Formula, Case, Method, Remark, Work function of the uncoated surface [eV]
bare Ir(111) substrate, "ordered monolayer of the phosphonic acid C11H26NO3P (R-PO(OH)2 → RPO3H* + ½ H2, R = 11-aminoundecyl), 5.24 molecules per nm², 1 per cell", r2SCAN+rVV10 on rev-vdW-DF2 geometries, not checked against measurements, 5.64
bare Al(111) substrate, "ordered monolayer of the carboxylic acid C13H26O2 (R-COOH → RCOO* + ½ H2, R = dodecyl), 3.63 molecules per nm², 1 per cell", r2SCAN+rVV10 on rev-vdW-DF2 geometries, not checked against measurements, 4.17